{"compound": "Ca3Al", "space_group": "Fm-3m", "method": "LDA", "density of electronic states g(E) within roughly 0.2 eV on either side of the Fermi level [states/eV per atom]": 0.738, "mean Fermi velocity ⟨v_F⟩ [10⁵ m/s]": 3.925, "G_VRH [GPa]": 15.55, "Hill-averaged Young's modulus [GPa]": 39.47, "elastic stiffness c11 [GPa]": 37.79, "elastic stiffness c12 [GPa]": 23.89}